Simulation summary

- amorphous multicomponent oxide with In, Ga and Zn cations in a mole ratio of 2:1:1, O atom (bonded to 2 In and 1 Ga; 3.53 Å from the defect) at an O vacancy holding one H (charge -1; as H on metal; the missing O was bonded to 4 In; nearest metals In at 1.9 Å, In at 2.4 Å, In at 2.7 Å, In at 2.9 Å and In at 3.5 Å): HSE06 on r²SCAN geometries (remark: such values missed their lab check; a learned potential made the glass; it may ionize in a larger cell; metals trap two of the electrons, and in HSE06 such forms are almost never as stable as charge +1) electric quadrupole coupling constant C_Q of the O-17 nucleus 5.20 MHz
- reduced-density amorphous InGaZnO4 (ρ = 4.75 g cm⁻³), 9 O atoms (those within 4 Å of the defect) at an O vacancy (charge 0; the missing O was bonded to 1 In, 1 Ga and 1 Zn; nearest metals In at 1.6 Å, Ga at 1.7 Å, Zn at 1.8 Å, In at 3.7 Å and Zn at 4.0 Å): DFT (r2SCAN) (remark: not checked against measurements; a learned potential made the glass) mean O 1s binding energy shift in the initial-state approximation, relative to the same atoms without the defect 0.00 eV
- amorphous In-Ga-Zn oxide (In:Ga:Zn = 10:1:1), O atom (bonded to 3 In and 1 Ga; 2.86 Å from the defect) at an O vacancy holding one H (charge +1; as H on metal; the missing O was bonded to 4 In; nearest metals In at 2.0 Å, In at 2.3 Å, In at 2.6 Å, In at 2.7 Å and Ga at 3.4 Å): DFT (r2SCAN) (remark: not checked against measurements; a learned potential made the glass; without the cell's charged background, about 0.2 eV higher per unit of positive charge; with the core hole its sign may differ) ΔE_B(O 1s, initial state) with respect to the pristine-film O average 0.07 eV, initial-state O 1s core-level binding energy shift relative to the same atom in the defect-free structure 0.26 eV
- fluorine substituting for oxygen in amorphous Ga2O3, O site originally coordinated by three Ga atoms at 1.90, 1.90 and 1.98 Å: HISS (remark: a learned potential made the glass; not checked against measurements; one site in one model) O-vacancy filling reaction energy vs. ½F2 (q_empty = 0, q_filled = +1, E_F at CBM, favorable below zero) -3.55 eV, O-vacancy filling reaction energy vs. ½F2 (q_empty = +2, q_filled = +1, E_F at CBM, favorable below zero) -5.63 eV